{"compound": "SnGeSb4Se4Te4", "space_group": "Cm", "method": "rVV10", "ΔH_mix relative to GeSb2Se2Te2 (R3m) and SnSb2Se2Te2 (R3m) [meV per atom]": 0.729}